Task: estimate the DFT (r2SCAN) result for indium-site mercury (next to 4 P) in In$_{3}$Ga$_{3}$P$_{2}$As$_{4}$ (space group P3m1) (1 out of 9).
Answer: unit cell dimension a 4.089 Å, unit-cell parameter c 20.41 Å, ⟨d⟩ from the doped site to its 4 NNs 2.533 Å and relative change in volume per atom -0.303 %